Simulation summary

## Mg4PtSi2 in R-3m
PET-MAD-S 1.6 (machine-learned potential) results
E_f: -0.38 eV/atom

## BiSn4Te5 in I4/m
DFT (r2SCAN) results
E_f: -0.20 eV/atom

## RuAsS in P21
PET-OMAD-S (machine-learned potential) results
E_f: -0.56 eV/atom

## BaSrCa4O6 in C2/m
DFT (r2SCAN) results
E_f: -3.07 eV/atom

## NiIrCaP2 in I-4m2
r2SCAN+rVV10 results
E_f: -0.86 eV/atom

## Pt2K2RbCsTe4 in C2
DFT (LDA) results
remark: doubtful: it includes the strain energy of another functional's geometry
E_f: -0.79 eV/atom

## scandium sesquiselenide (Sc2Se3) in R-3c
DFT-PBEsol results
E_f: -1.67 eV/atom

## Pb3SeTe2 in P4/nmm
DFT-PBEsol results
E_f: -0.41 eV/atom